Simulation summary

TiSi (Pnma), Mn dissolved, rich limits from the elemental reference phases or the onset of spontaneous vacancy formation, neglecting secondary compound phases; RPBE on r2SCAN geometries (remark: the same calculation in r2SCAN missed its lab check); Ti-rich equilibrium activation enthalpy of diffusion via V_Ti, with its most stable site as the zero of energy 7.13 eV; activation energy for Ti-vacancy-mediated diffusion at equilibrium under Si-rich conditions, referenced to the most stable site 4.35 eV